intermetallic Zr2VCr (space group #166); MACE-MPA-0 (machine-learned potential); B_0 91 GPa